Q: What does DFT-HSE06 give for hexagonal SrTi<sub>2</sub>HfO<sub>6</sub> (P-6m2)?
A: The maximum site-projected spin moment is 0.884 μ_B.